When holes in Ba2DyNbO6 (space group Fm-3m) is calculated with r2SCAN+SOC, the peak relaxation-time-normalized power factor at 300 K is 35 ×10¹⁰ W/(m K² s), the peak relaxation-time-normalized power factor at 600 K is 63 ×10¹⁰ W/(m K² s) and the peak relaxation-time-normalized power factor at 900 K is 77 ×10¹⁰ W/(m K² s).
We ran r2SCAN+SOC on holes in TlVO2(SO4)·3H2O (space group P21) (remark: The holes are so heavy that they may hop rather than move in bands, which the calculation assumes) and found that its peak relaxation-time-normalized power factor at 300 K is 7.7 ×10¹⁰ W/(m K² s), its peak relaxation-time-normalized power factor at 600 K is 6.5 ×10¹⁰ W/(m K² s) and its peak relaxation-time-normalized power factor at 900 K is 5.0 ×10¹⁰ W/(m K² s).
We ran DFT (r2SCAN) on TiBaSeS2 (space group C2221) (remark: has imaginary modes; may be too low, without LO-TO splitting) and found that its maximum phonon frequency is 443 cm⁻¹.
We ran r2SCAN+rVV10 on GaMnSe3 (space group Cmc21) and found that its vibrational free energy F_vib at T = 50 K is 28 meV atom⁻¹, its vibrational free energy F_vib at T = 100 K is 23 meV atom⁻¹, its vibrational free energy F_vib at T = 200 K is 1 meV atom⁻¹, its vibrational free energy F_vib at T = 298 K is -32 meV atom⁻¹, its vibrational free energy F_vib at T = 600 K is -175 meV atom⁻¹ and its vibrational free energy F_vib at T = 1000 K is -425 meV atom⁻¹.
We ran DFT (r2SCAN) on ScAsO3 (space group C2/c) and found that its vibrational free energy F_vib at T = 50 K is 66 meV atom⁻¹, its vibrational free energy F_vib at T = 100 K is 65 meV atom⁻¹, its vibrational free energy F_vib at T = 200 K is 56 meV atom⁻¹, its vibrational free energy F_vib at T = 298 K is 40 meV atom⁻¹, its vibrational free energy F_vib at T = 600 K is -46 meV atom⁻¹ and its vibrational free energy F_vib at T = 1000 K is -214 meV atom⁻¹.
When electrons in tetragonal double perovskite barium holmium tantalate is calculated with r2SCAN+SOC, the thermopower at 900 K for a doping level of 1e+18 cm⁻³ is -738 μV/K, the thermopower at 900 K for a doping level of 1e+19 cm⁻³ is -540 μV/K, the thermopower at 900 K for a doping level of 1e+20 cm⁻³ is -344 μV/K and the thermopower at 900 K for a doping level of 1e+21 cm⁻³ is -162 μV/K.
When HfBa2O4 (space group I4/mmm) is calculated with DFT (r2SCAN), the frequency ω of the strongest infrared-active mode is 291 cm⁻¹, the intensity of the strongest IR band is 1708 km/mol, the ΣI_IR is 6783 km/mol and the highest infrared-active longitudinal optical mode frequency is 640 cm⁻¹.
When ZnCaBaP2 (space group Cmc21) is calculated with r2SCAN+rVV10, the mean atomic volume is 24.5 Å³/atom.
We ran r2SCAN+rVV10 on PtRb2Se2 (space group Immm) and found that its ΔHf is -1.06 eV per atom.
When CdGeAsP (space group Cc) (at 300 K) is calculated with DFT (r2SCAN), the cubic anharmonic force as a percentage of the harmonic force at classical thermal displacements is 17, the % of heat-carrying phonon scattering from 4ph processes is 11 and the percentage of κ_lat carried by phonon coherences is 1.
When electrons in alpha-platinum(IV) oxide (space group P-3m1) is calculated with r2SCAN+SOC, the thermopower at 900 K for a doping level of 1e+18 cm⁻³ is -816 μV/K, the thermopower at 900 K for a doping level of 1e+19 cm⁻³ is -618 μV/K, the thermopower at 900 K for a doping level of 1e+20 cm⁻³ is -421 μV/K and the thermopower at 900 K for a doping level of 1e+21 cm⁻³ is -232 μV/K.
We ran DFT (r2SCAN) on zirconium orthogermanate (ZrGeO4) (space group I41/a) and found that its ion-clamped dielectric constant is 4.53, its vibrational part of the static dielectric constant is 12.6, its refractive index (RI) is 2.13, its birefringence δ is 0.058, its sub-bandgap reflectance is 0.130 and its electronic polarizability is 8.12 Å³ per formula unit.